Simulation summary

Task: estimate the r2SCAN+D3(BJ)-ATM result for monoclinic Zn₃Ta₂O₈ in C2/c.
Answer: formation enthalpy -2.45 eV/atom